Within optB86b-vdW, Ti3Cu2Al2 (I4mm) is found to have a DOS within ~0.4 eV of E_F of 0.711 states/eV per atom.

A neutral Ge vacancy (VGe) in Ca2Pd3Ge (R-3m) (24-atom host supercell) was studied in DFT (PBEsol), where its DOS within ~0.4 eV of E_F equals 0.383 states/eV per atom.

Ta3Mo2C5 (Immm) was studied in DFT (PBEsol), where its DOS within ~0.4 eV of E_F equals 0.440 states/eV per atom.

A neutral Ba vacancy (VBa) (site 2 of 2) in 4H-barium ruthenate (P6_3/mmc) (40-atom host supercell) was studied in DFT (PBE) (remark: doubtful), where its DOS within ~0.4 eV of E_F equals 0.598 states/eV per atom.